hydroxylated monoclinic ZrO2(-111), with 4.5 bridging OH per nm², surface Zr atom (bonded to 7 O, and to O of the adsorbate; 1.2 Å below the adsorbate-free surface's top heavy atom) beside intact adsorbed dicobalt hexacarbonyl tert-butylacetylene, coverage 0.75 per nm² by r2SCAN+rVV10 (remark: at best metastable, as a reacted form is lower) → distance from Zr to its nearest bonded O neighbour 2.08 angstrom, longest Zr–O bond length 2.42 angstrom, zirconium–oxygen bond distance to the adsorbate 2.71 angstrom